An isolated sheet of SnGeSeTe (Pm) (number of layers: 2) was studied in PBE (remark: doubtful), where its ionization energy equals 3.61 eV.
Within LDA, a $\mathrm{V_{C}}^{×}$ center in Si$_{5}$C (I$\bar{4}$m2) (30-atom simulation cell) is found to have a density of states N(E) averaged over approximately E$_{F}$ ± 0.4 eV of 0.139 states/eV per atom.
Within optB88-vdW, a $\mathrm{Si_{P}}$ center in B$_{2}$NP (P3m1) (sublattice concentration 1/9) (remark: doubtful: it includes the strain energy of another functional's geometry) is found to have a substitution energy E$_{sub}$ of 1.71 eV.
Within PBEsol, Ag$_{2}$CuSn (Pmn2$_{1}$) is found to have a formation enthalpy of 0.01 eV/atom.